Calculated properties

Ni3Si2 (space group Pnma) by DFT-r2SCAN => d$_{NN}$(Ni–Si) 2.26 Å
GdIrIn (space group #189) by DFT-r2SCAN => d$_{NN}$(Ir–In) 2.76 Å, d$_{NN}$(Gd–Ir) 3.02 Å
AgZnPS$_{4}$ (space group #82) by DFT-r2SCAN => d$_{NN}$(P–S) 2.06 Å, d$_{NN}$(Zn–S) 2.34 Å, d$_{NN}$(Ag–S) 2.53 Å
La4CuAg3 (space group P4/mmm) by DFT-r2SCAN => d$_{NN}$(La–Cu) 3.17 Å, d$_{NN}$(La–Ag) 3.29 Å
K$_{3}$Cr$_{3}$TaSe$_{8}$ (space group #166) by r²SCAN+rVV10 => d$_{NN}$(Cr–Se) 2.56 Å, d$_{NN}$(Ta–Se) 2.61 Å, d$_{NN}$(K–Se) 3.22 Å
Rb$_{2}$Pb(CO$_{3}$)$_{2}$ (space group #166) by DFT-r2SCAN => d$_{NN}$(C–O) 1.29 Å, d$_{NN}$(Pb–O) 2.53 Å, d$_{NN}$(Rb–O) 2.95 Å
Ca3Pd6Bi5 (space group Immm) by DFT-r2SCAN => d$_{NN}$(Pd–Bi) 2.75 Å, d$_{NN}$(Ca–Pd) 3.02 Å
TiTe (space group #62) by DFT-r2SCAN => d$_{NN}$(Ti–Te) 2.76 Å
BaTi2As2 (space group I4/mmm) by DFT-r2SCAN => d$_{NN}$(Ti–As) 2.57 Å, d$_{NN}$(Ba–As) 3.50 Å
Fr(NH$_{3}$)$_{2}$NH$_{2}$ (space group #20) by r²SCAN+rVV10 => d$_{NN}$(N–H) 1.02 Å, d$_{NN}$(Fr–N) 3.18 Å
YbCmV2O8 (space group I-4m2) by DFT-r2SCAN => d$_{NN}$(V–O) 1.71 Å, d$_{NN}$(Yb–O) 2.30 Å, d$_{NN}$(Cm–O) 2.34 Å
Pd5InTe (space group P4/mmm) by DFT-r2SCAN => d$_{NN}$(Pd–Te) 2.68 Å, d$_{NN}$(Pd–In) 2.82 Å, distance between nearest palladium atoms 2.82 Å
VMnCo2 (space group P4/mmm) by DFT-r2SCAN => distance between nearest cobalt atoms 2.50 Å, d$_{NN}$(V–Mn) 2.50 Å
Zr$_{2}$IrPd (space group #38) by DFT-r2SCAN => d$_{NN}$(Zr–Ir) 2.75 Å, d$_{NN}$(Zr–Pd) 2.78 Å
SrCrSn$_{2}$F$_{8}$ (space group #47) by r²SCAN+U => d$_{NN}$(Cr–F) 2.07 Å, d$_{NN}$(Sn–F) 2.27 Å, d$_{NN}$(Sr–F) 2.48 Å
AgCd$_{2}$(PO$_{4}$)$_{2}$ (space group #2) by DFT-r2SCAN => d$_{NN}$(P–O) 1.52 Å, d$_{NN}$(Ag–O) 2.12 Å, d$_{NN}$(Cd–O) 2.23 Å